| Formula | System | Method | Remark | Result |
|---|---|---|---|---|
| (101) surface of α-cristobalite SiO₂ with a single-silanol density of 4.9 nm⁻² | C atom (in a molecule with no bond to the surface; bonded to 2 H, N and C; one of 2 alike) of intact adsorbed SiMe3(NEt2), surface concentration Γ = 0.61 nm⁻² | PBEsol ΔSCF on r²SCAN+rVV10 geometries | its lab check passed, but had no case like this | binding energy E_b of the carbon 1s level with respect to the vacuum level of the surface without adsorbates (calibrated to one measured line) 291.05 eV |
| bare Si(100), with buckled dimers (p(2×2)) | C atom (in CH3AlCl; bonded to 3 H and Al) of reacted AlMe2Cl (split into CH3AlCl (on Si) and CH3 (on Si)), coverage 0.85 per nm² | HSE06 ΔSCF on r²SCAN+rVV10 geometries | its lab check passed, but had no case like this; other products may be lower | binding energy E_b of the carbon 1s level with respect to the vacuum level of the surface without adsorbates (calibrated to one measured line) 287.85 eV |
| Ru(0001) (clean surface) | C atom (in C5H7CuO2; bonded to O and 2 C; one of 2 alike) of the adsorbed product of the step Cu(acac)2 → Cu(acac)* + acac*, surface concentration Γ = 0.99 nm⁻² | PBEsol ΔSCF on r²SCAN+rVV10 geometries | its lab check passed, but had no case like this; the product may have lower forms | C 1s binding energy (referenced to the Fermi level, calibrated to one measured line) 285.77 eV |
| Mo(110) (clean surface) | C atom (bonded to 3 H and N; one of 8 alike) of intact adsorbed Ti(NMe2)4, surface concentration Γ = 0.89 nm⁻² | RPBE ΔSCF on r²SCAN+rVV10 geometries | its lab check passed, but had no case like this; the hole is probably overscreened in this small cell; a charge-transfer final state, so the main line may lie higher | C 1s binding energy (referenced to the Fermi level, calibrated to one measured line) 286.18 eV |
| amorphous Al₂O₃ with 7.2 OH groups/nm² | C atom (bonded to 3 H and C; one of 2 alike) of intact adsorbed iPrOH, surface concentration Γ = 0.90 nm⁻² | PBEsol ΔSCF on r²SCAN+rVV10 geometries | one small patch, and a learned potential made the glass; the surface is metastable, as it has a lower form | binding energy E_b of the carbon 1s level with respect to the vacuum level of the surface without adsorbates (calibrated to one measured line) 290.63 eV |
| OH-terminated m-HfO₂(1̄11) (terminal OH: 2.3 nm⁻², bridging OH: 2.3 nm⁻²) | C atom (bonded to O and Co, and to O of the surface) of intact adsorbed CoCp(CO)2, surface concentration Γ = 0.76 nm⁻² | r²SCAN ΔSCF on r²SCAN+rVV10 geometries | its lab check passed, but had no case like this; a bond of the surface opens; less sure, as electrons probably drifted into a level that the hole pulls down | binding energy E_b of the carbon 1s level with respect to the vacuum level of the surface without adsorbates (calibrated to one measured line) 292.35 eV |